Crystal	Symmetry	System	Functional	Density of states within about 0.4 eV of the Fermi energy [states/eV per atom]
Ni20Mg3B6	Fm-3m	neutral Mg antisite on the Ni site (3-fold site), 29-atom host supercell	PBEsol	0.655